Ti$_3$Ge (space group Pm$\bar{3}$n), zinc substitutional on germanium (ZnGe), 1 of 8 replaced by PBEsol -> density of states within about 0.4 eV of the Fermi level 1.359 states/eV per atom
Y$_5$Zn$_2$Bi (space group I4/mcm) by WC -> density of states within about 0.4 eV of the Fermi level 0.990 states/eV per atom
InGa$_5$Te$_4$S$_2$ (space group Cm) by r2SCAN+D3(BJ) -> formation energy -0.5 eV/atom
Hg8STe7 (space group Fmm2), neutral Hg interstitial, 32-atom cell, from the pure elements by PBEsol -> formation energy 1.4 eV
TiCrIr6 (space group P-6m2), neutral Cr-on-Ir antisite defect (site 1 of 2), pure-element reservoirs, 24-atom supercell by PBEsol -> formation energy 0.6 eV
HfSn$_2$S$_4$Se$_2$ (space group C2/m) by r2SCAN+rVV10 (remark: doubtful: it includes the strain energy of another functional's geometry) -> formation energy -0.9 eV/atom
(110) VTaNbC$_3$ surface (space group I4mm), 4.4 Å thin film by vdW-DF2 -> density of states within about 0.2 eV of the Fermi level 0.518 states/eV per atom
PbHg3Te4 (space group P-43m), Bi substituting for Pb, 1 in 4 by r2SCAN -> lattice constant a 6.765 Å, mean distance from the doped site to its 4 nearest neighbours 3.048 Å, change in volume per atom 0.158 %
Y2Pd2Cu3 (space group C2/m), (110) surface, 7.7 Å film by TM -> density of states within about 0.2 eV of the Fermi level 0.588 states/eV per atom
SrBi$_2$O$_6$ (space group P$\bar{3}$1m), neutral strontium antisite on the bismuth site (SrBi), 27-atom supercell by WC -> theoretical widest gap near the Fermi level 1.054 eV, theoretical gap between filled and empty levels 0.000 eV [expt.: undoped SrBi2O6 (P-31m): optical gap 1.93 eV (diffuse reflectance)]
WMo$_7$ (space group R$\bar{3}$m) by PBEsol -> density of states within about 0.4 eV of the Fermi level 0.658 states/eV per atom
K$_6$O$_2$ClBr (space group Cmmm) by M06 -> theoretical widest gap near the Fermi level 2.811 eV, theoretical gap between filled and empty levels 2.811 eV
tetragonal BaO$_2$ (space group I4/mmm), scandium substitutional on barium (ScBa), doped with 12.5% scandium by r2SCAN -> net spin moment of the cell 1 μB, largest spin moment on one atom 0.657 μB
CaGa$_4$O$_7$ (space group C2/c), niobium substitutional on calcium (NbCa), 1 of 4 replaced by r2SCAN+rVV10 (remark: doubtful: the moment doesn't fit the electron count, so bands are partly filled on this k-mesh) -> theoretical widest gap near the Fermi level 3.027 eV, theoretical gap between filled and empty levels 0.000 eV
(110) NbVRu$_2$ surface (space group P4/mmm), 4.1 Å thin film by r2SCAN -> work function 4.5 eV
Nb$_2$Ga$_3$Al$_3$ (space group P$\bar{4}$m2), tantalum substitutional on niobium (TaNb), 1 of 8 replaced by HSE06 (remark: doubtful: it includes the strain energy of another functional's geometry) -> substitution energy 0.6 eV